First-principles data

* LaAg$_{3}$Sb$_{2}$ (P$\bar{3}$m1, No. 164): SevenNet-0 (machine-learned potential) ΔH$_{f}$ -0.42 eV/atom
* Ba$_{2}$VO$_{3}$H (Immm, No. 71): DFT (PBEsol) ΔH$_{f}$ -2.21 eV/atom
* ScPt2Ga7 (I4/mmm): TM (remark: doubtful: it includes the strain energy of another functional's geometry) ΔH$_{f}$ -0.57 eV/atom
* Ge$_{2}$SnSSe$_{2}$ (C2, No. 5), C2 configuration, 50% heteroatomic pairs: DFT (PBEsol) (remark: doubtful: it relaxed to a cell whose proportions differ from the given one's by over 8%) ΔH$_{f}$ -0.30 eV/atom